{"compound": "the bcc W(110) / 7 C atoms per nm² / bcc W(110) junction", "system": "listed from the bottom up, close-packed rows parallel", "method": "DFT-PBEsol", "remark": "the same calculation in r2SCAN missed its lab check; an idealized interface", "W_sep (weakest cleavage plane) [J/m2]": 5.75}
{"compound": "face-centred cubic Rh(111) / O / face-centred cubic Rh(111) stack with O at 7.1 × 10¹⁴ cm⁻²", "system": "written bottom/top, close-packed rows ∥, the two leads aligned with each other", "method": "DFT-r2SCAN", "remark": "this method missed its lab check; an idealized interface; it has moments that may be an artifact; a lower structure may exist", "W_sep (weakest cleavage plane) [J/m2]": 2.49}
{"compound": "[1-10] STGB Σ99(557) of fcc-Cu", "method": "RPBE", "remark": "not checked against measurements; a lower structure may exist; the work of separation may be too high; may not be converged; the cut leaves faces that lie above the crystal's plain ones; may depend on the cell's size", "work of separation [J/m2]": 2.14}
{"compound": "symmetric Σ17 (410) [001] tilt boundary in body-centered cubic molybdenum", "method": "RPBE", "remark": "not checked against measurements", "work of separation [J/m2]": 4.02}